hydroxyl-terminated wurtzite ZnO(0001) with bridging OH at a surface density of 5.6 nm⁻², O atom (in C2H5O; bonded to C, and to 3 Zn of the surface) of the adsorbed product of the step OH* + EtOH → OEt* + H2O, at a coverage of 0.92/nm²
functional: r²SCAN ΔSCF on r²SCAN+rVV10 geometries
remark: the slab has an unscreened polarization field; the product may have lower forms
core-hole screening contribution to the O 1s BE shift relative to the substrate signal: 0.65 eV